Computed values

the gas-phase reaction CuCp(NCMe) → CuCp + MeCN (NCMe: acetonitrile) was studied in ωB97M-V//PBE0-D3(BJ) (remark: this method missed its lab check; unsure, as CCSD(T) disagrees), where its bond dissociation enthalpy at 298 K equals 133.9 kJ/mol, its Gibbs energy of reaction at 298 K and 1 bar equals 91 kJ/mol, its Gibbs energy of reaction at 500 K and 1 bar equals 59 kJ/mol and its Gibbs energy of reaction at 700 K and 1 bar equals 27 kJ/mol.
a Pt/a-Al2O3/Pt metal–insulator–metal (MIM) stack with (111) electrode faces (interface index 1) was studied in LAK (remark: one small model of the interface; run without spin; the same calculation in HSE06 failed its lab check on electron barriers), where its hole barrier from the Fermi level to the oxide's VBM equals 1.80 eV.
wurtzite-structure AlN containing 8.33 at.% magnesium and 8.33 at.% zirconium relative to total cations (zero stress, single Al40Mg4Zr4N48 SQS, homogeneous polarization switching via the nonpolar h-BN-like phase) was studied in DFT (LDA) (remark: not checked against measurements), where its switching barrier equals 120.4 meV per formula unit, its energy of the reversed state relative to the start, with the dopants left in place equals 3.1 meV per formula unit and its spontaneous polarization (half the charge switched along c) equals 123.8 μC/cm².
the gas-phase formation of Sn(NH2NH)Cl3 and HCl from SnCl4 and N2H4 by protonolysis was studied in ωB97X-D3(BJ), where its Sn-Cl distance (reacting bond in the first reactant) equals 2.28 Å, its Sn-Cl Mayer bond order (reacting bond in the first reactant) equals 1.04, its Hirshfeld charge on the Sn in the first reactant equals 0.56 e, its H-N distance (reacting bond in the second reactant) equals 1.02 Å and its H-N Mayer bond order (reacting bond in the second reactant) equals 0.99.
H bound to a monovacancy in elemental ruthenium (space group P63/mmc, #194) (nearest neighbors of H: 3 Ru) was studied in DFT (r2SCAN), where its shortest H-Ru distance equals 1.85 Å and its distance of H from the nearest ideal Ru site (a vacated one) equals 1.15 Å.
Within r²SCAN ΔSCF on r²SCAN+rVV10 geometries, an O atom (bonded to H and C; donating an H bond to O) of intact adsorbed EtCOOH on half-monolayer (2×1) phase of O in triply coordinated sites on Mo(110) (adsorbate coverage of 0.89 per nm²) (remark: not checked against measurements) is found to have a core-level O 1s binding-energy shift (relative to O bonded to H and C in gaseous EtCOOH, after adding the adsorbate-free surface's work function) of -1.50 eV, an initial-state part of the O 1s shift (relative to O bonded to H and C in gaseous EtCOOH, after adding the adsorbate-free surface's work function) of 1.48 eV and a final-state (screening) part of the O 1s shift (relative to O bonded to H and C in gaseous EtCOOH, after adding the adsorbate-free surface's work function) of -2.98 eV.
Within RPBE//rev-vdW-DF2, the surface step H2O* + Cl* → HCl* + OH* on γ-TiAl(110) terminated by Al (remark: not checked against measurements) is found to have a reaction energy (each species adsorbed separately) of 0.41 eV.
Ir(cyclo[CCH2CH2CHCHCH2CH2CH])(acac) adsorbed on Ir(111) (acac: acetylacetonate) was studied in RPBE//rev-vdW-DF2 (remark: the same calculation in rev-vdW-DF2 missed its lab check), where its formation energy (against Ir(s), CH4(g), H2O(g) and H2(g)) equals 16.43 eV.
Within RPBE on r²SCAN geometries, nickel on a ruthenium site at an antiphase domain boundary lying on (110) in ruthenium monoaluminide (space group Pm-3m, #221) (1/2[1-11] shift, after a sideways translation away from the ideal geometry) (remark: not checked against measurements) is found to have a segregation energy (on the site nearest the fault plane, negative if bound) of 0.419 eV and a segregation energy (on the lowest site near the fault, negative if bound) of -0.017 eV.
monolayer PtSe2 on a polar monolayer of α-In2Se3-type Ga2Se3 (1×1 on 1×1 cells, the polar layer strained to fit, the polar layer's dipole towards PtSe2, which lies on its fourfold side) was studied in rev-vdW-DF2 with spin-orbit coupling (remark: not checked against measurements), where its conduction band offset (PtSe2's edge minus the polar layer's) equals -0.381 eV and its conduction band edge of PtSe2 relative to the vacuum below the polar layer equals -5.411 eV.
Within DD-PBE0 on HSE06 geometries, a native N interstitial in hexagonal gallium mononitride (+1 charge state, spin-1, near-Cs symmetry) (remark: such values missed their lab check; not corrected for spin contamination; values under 150 MHz may be the supercell's) is found to have a zero-field splitting D (spin-spin part only) of 16934 MHz and a size of the zero-field splitting E (spin-spin part only) of 59 MHz.
CHNH2 adsorbed on Si-terminated tetragonal MoSi2(112) was studied in rev-vdW-DF2 (remark: this method missed its lab check; the surface itself rearranges), where its formation energy (against CH4(g), NH3(g) and H2(g)) equals 1.18 eV.
Within HSE06 (relaxed in HSE06), N_O in amorphous In-Zn oxide (In:Zn = 1:5) (site: O, original bonds: Zn 1.94/1.94/2.03/2.14 Å, Fermi level: CBM, reference states: ½N2 and ½O2) (remark: a learned potential made the glass; not checked against measurements, and a related check on crystals missed; one site in one model) is found to have a formation energy (charge +1) of 5.73 eV and a formation energy (charge -1) of 4.41 eV.
Within PBEsol on HSE06 geometries, N replacing O paired with N replacing O in m-hafnium(IV) oxide (charge +3, spin 1/2, on the O site with 3 Hf at a mean 2.08 Å and the O site with 3 Hf at a mean 2.08 Å, about C1 symmetry, nucleus: Hf with 6 O at 2.03 to 2.23 Å and 1 N at 2.46 Å, 2.46 Å from the atom with the most spin) is found to have a net spin on the atom (in its Voronoi cell) of 0.024 electrons.
Within rev-vdW-DF2, an ordered monolayer of the sulfonic acid C10H5F17O3S (R-SO3H → RSO3* + H*, R = 1H,1H,2H,2H-perfluorodecyl, H* on a surface anion) on bare Cu2O(111) (1.61 molecules per nm², 1 per cell) (remark: this kind of calculation missed its lab check; a non-stoichiometric surface may be more stable; includes a rearrangement of the surface) is found to have a monolayer thickness (from the uncoated surface's top atom to the molecules', not counting H) of 8.8 Å.
P21/c HfO2 with 6.25% of the cations replaced by Ti (on a (001) polar-phase template at -1% epitaxial strain, in its own energetically favored orientation, one Hf30Ti2O64 quasirandom configuration) was studied in HSE06 on r²SCAN+rVV10 geometries (remark: not checked against measurements), where its highest filled level relative to the polar Pca21 film's (aligned at the anions) equals -0.06 eV and its lowest empty level relative to the polar Pca21 film's (aligned at the anions) equals 0.01 eV.
SiH2Cl adsorbed on Ni/Si-terminated NiSi(111) was studied in rev-vdW-DF2 (remark: this method missed its lab check), where its formation energy (against SiH4(g), HCl(g) and H2(g)) equals -1.77 eV.
Within B2GP-PLYP-D3(BJ)//ωB97X-D3(BJ), the EI fragmentation GaH(NH3) + e⁻ → [NH3]⁺ + GaH + 2e⁻ (gas phase) (remark: not checked against measurements) is found to have a thermochemical threshold energy at 0 K of 10.44 eV.
The Al interstitial in zinc-blende gallium monoarsenide (space group F-43m, #216) (N_defect = 1e20 cm^-3, charge state +1, free-carrier scattering omitted) was studied in PBEsol (partly with r²SCAN force constants) + T-matrix and Boltzmann transport (remark: the same calculation in r2SCAN missed its lab check on dopants that give free carriers; the defect's scattering is probably a little low), where its reduction of the lattice thermal conductivity at 300 K equals 42 % and its added thermal resistivity at 300 K equals 20 m K/kW.
Interstitial Zn in ferroelectric LiNbO3 (space group R3c) was studied in DD-RSH-CAM (remark: the guest may have taken a host atom's site), where its distance from the Zn atom to its nearest neighbour, O (charge +2) equals 2.02 Å and its distance from the Zn atom to its nearest neighbour, O (charge +1) equals 2.03 Å.
Within BEEF-vdW on rescaled rev-vdW-DF2 geometries, Ti substituting for one Al atom at a depth of 2.1 Å in Al/Ni-terminated NiAl(110) (remark: the same calculation in rev-vdW-DF2 missed its lab check on pure metals) is found to have a substitution energy (Ti taken from solid Ti, Al returned to solid Al) of 0.27 eV and a segregation energy (from the like site 4.2 Å deep, negative if this site is favored) of -0.22 eV.
gaseous PbI2 (name: lead diiodide) was studied in r²SCAN-D4//ωB97X-D3(BJ) (remark: not checked against measurements; probably a little low, as the bonds to iodine come out too short), where its vertical electron affinity equals 1.68 eV and its anion vertical detachment energy equals 1.97 eV.
Tetrakis(dimethylamido)hafnium adsorbed on a full inhibitor layer of (dimethylamino)trimethylsilane (bound by SiMe3(NMe2) → SiC5H14N* + ½ H2; 2.0 per nm²) on clean (0001) surface of cobalt (1.47 nm² surface unit cell) was studied in rev-vdW-DF2//r²SCAN+rVV10 (remark: not checked against measurements), where its molecular adsorption energy (negative if bound) equals -0.72 eV.
solid-state Ga(C2H7N)H3 whose C2H7N unit is written CNC in SMILES (molecular crystal in the C2/c structure, primitive cell of 4 formula units) was studied in rev-vdW-DF2 (remark: this method missed its lab check on differences between like compounds), where its change in zero-point energy on sublimation equals -3.0 kJ/mol.